[r²SCAN+rVV10] Ba3SrSb3 [P213]: average Bader volume per Ba atom = 30.0 Å³, average Bader volume per Sr atom = 22.6 Å³, average Bader volume per Sb atom = 54.2 Å³
[r²SCAN+rVV10] LaYSb [#129]: mean Bader charge on lanthanum atoms = 1.25 e, mean Bader charge on antimony atoms = -1.99 e
[HSE06] LiCeCuCl6 [P-1]: calculated band-gap energy = 1.41 eV
[r²SCAN] Eu2Ir2GeC [Immm]: net magnetization = 1.31 T, electron spin polarisation at ε_F = 70 %
[r²SCAN] CaMg3Rh4 [#123]: formation energy from the elements = -0.37 eV/atom
[r²SCAN] BiTiSbO6 [#163]: mean Bader charge on bismuth atoms = 2.12 e, mean Bader charge on titanium atoms = 2.35 e, mean Bader charge on antimony atoms = 3.07 e, mean Bader charge on oxygen atoms = -1.26 e
[r²SCAN] La4Co2Sn [#9]: number of electrons in occupied 5d states per La atom = 2.3, lanthanum 5d band centre (filled states only, Fermi level at zero) = -1.67 eV, number of electrons in occupied 4f states per La atom = 0.2, lanthanum 4f band centre (filled states only, Fermi level at zero) = -1.34 eV, number of electrons in occupied 3d states per Co atom = 7.9, cobalt 3d band centre (filled states only, Fermi level at zero) = -1.56 eV
[r²SCAN] LaRhAsF [#129] (remark: metallic, and in good metals electrons carry most of the heat): B/G ratio = 1.87, P-wave velocity V_P = 5.12 km s⁻¹, transverse wave speed c_T = 2.86 km s⁻¹, average sound speed v_avg = 3.19 km s⁻¹, Debye temperature θ_D = 364 K, amorphous limit of the lattice thermal conductivity = 0.89 W/(m·K)
[r²SCAN+rVV10] AsP [#11]: elastic modulus c44 = 58.9 GPa, elastic modulus c55 = 10.1 GPa, elastic modulus c66 = 9.1 GPa, elastic modulus c15 = -0.2 GPa, elastic modulus c25 = -1.7 GPa, elastic modulus c35 = -0.3 GPa
[r²SCAN] Y3MgRh8 [#160]: Rh–Rh nearest-neighbor distance = 2.61 Å, shortest Y–Rh bond length = 3.00 Å, shortest Mg–Rh bond length = 3.02 Å
[r²SCAN+U] V3W(PO4)6 [#1]: energy above hull (E_hull) = 1 meV/atom, density = 3.39 g/cc
[r²SCAN+rVV10] TaNi2TeSe [#62]: Drude plasma energy ħΩ_p = 2.81 eV, RMS Fermi velocity = 3.22 ×10⁵ m/s, resistivity–mean free path product (ρλ) = 21.7 ×10⁻¹⁶ Ω m², minimum unscreened plasma frequency = 0.57 eV, max. plasma freq. = 3.46 eV, ρλ along the most favorable axis = 14.3 ×10⁻¹⁶ Ω m²
[r²SCAN] Y2MnNi3As4 [#115]: net spin moment = 0.00 μB per atom
[r²SCAN] CrCoRu [#11]: net magnetization = 0.073 T, electron spin polarisation at ε_F = 31 %
[r²SCAN] BaZr5N7 [#63]: reflectance at 450 nm = 30 %, reflectance at 550 nm = 23 %, reflectance at 633 nm = 19 %, reflectance at 650 nm = 19 %
[r²SCAN] Pd5In3 [#55]: Drude plasma energy ħΩ_p = 4.11 eV, RMS Fermi velocity = 5.10 ×10⁵ m/s, resistivity–mean free path product (ρλ) = 16.3 ×10⁻¹⁶ Ω m², minimum unscreened plasma frequency = 3.97 eV, max. plasma freq. = 4.32 eV, ρλ along the most favorable axis = 14.5 ×10⁻¹⁶ Ω m²
[r²SCAN + SOC] Ag2Te4O11 [P-1]: SOC-induced valence-band spin splitting = 0.00 meV, coefficient α of the SOC-induced valence-band spin splitting = 0.00 eV Å, spin-orbit-induced spin splitting in the conduction band = 0.00 meV, spin-splitting coefficient α_CB = 0.00 eV Å
[r²SCAN+U] Sr3Mn2O7 [I4/mmm]: maximum local spin magnetic moment μ_spin within a sphere = 2.54 Bohr magnetons
[r²SCAN] Ba2Pd6GeB [R-3m]: interband ε_2 at 3 eV = 9.4, interband ε_2 at 5 eV = 5.8
[r²SCAN+rVV10] β-gallium(II) sulfide [#194]: K_0 = 36 GPa [lab value: bulk modulus = 37 GPa]
[r²SCAN] AgSbAsO6 [#15]: arsenic electric field gradient (V_zz) = 4.41 ×10²¹ V/m², (V_xx − V_yy)/V_zz at the As site = 0.13, As quadrupolar coupling magnitude = 33.2 MHz, highest nuclear quadrupole resonance frequency of arsenic = 16.6 MHz
[r²SCAN] YCuOTe [#129]: oxygen electric field gradient (V_zz) = 0.44 ×10²¹ V/m², (V_xx − V_yy)/V_zz at the O site = 0.00, O quadrupolar coupling magnitude = 0.274 MHz, highest nuclear quadrupole resonance frequency of oxygen = 0.082 MHz, tellurium electric field gradient (V_zz) = 11.0 ×10²¹ V/m², (V_xx − V_yy)/V_zz at the Te site = 0.00
[r²SCAN] V4NiGa [#65]: Fermi-level density of states = 0.62 per eV per atom
[r²SCAN] CaMg2PtAl3Ge2 [#38]: formation energy from the elements = -0.61 eV/atom